Calculated properties

Within PBEsol, FeSc6As2(10-10) (P-62m, hexagonal) (non-spin-polarized) is found to have a workfunction of 3.1 eV.